compound; space group; system; theory; remark; result
ilmenite-type LiAsO3; R-3; (0001) surface, against: InP; band alignment (HSE06, as a correction to r2SCAN+rVV10); -; "HSE06 CBO vs. InP at the lowest-energy facet 2.45 eV; hole barrier height Φh from InP (HSE06, most stable facet) 1.99 eV; HSE06 min(CBO, VBO) vs. InP 1.99 eV"
(012) Ag1 Cl3 Cs2 surface; Pnma, #62; against: InP; band alignment (HSE06, as a correction to r2SCAN+rVV10); about 0.5 eV less on a face of like energy; HSE06 CBO vs. InP at the lowest-energy facet 2.35 eV
(0001) Ca1 I1 Li1 Te1 surface; P-3m1, #164; against: InP; band alignment (HSE06, as a correction to r2SCAN+rVV10); -; "HSE06 CBO vs. InP at the lowest-energy facet 1.30 eV; hole barrier height Φh from InP (HSE06, most stable facet) 0.88 eV; HSE06 min(CBO, VBO) vs. InP 0.88 eV"
Cs2AgYCl6; Fm-3m; (110) surface, against: InP; band alignment (HSE06, as a correction to r2SCAN+rVV10); about 1.4 eV more on a face of like energy; HSE06 CBO vs. InP at the lowest-energy facet 2.02 eV
calcite-type InBO3; R-3c; (10-14) surface, against: InP; band alignment (HSE06, as a correction to r2SCAN+rVV10); -; "HSE06 CBO vs. InP at the lowest-energy facet 0.49 eV; hole barrier height Φh from InP (HSE06, most stable facet) 2.88 eV; HSE06 min(CBO, VBO) vs. InP 0.49 eV"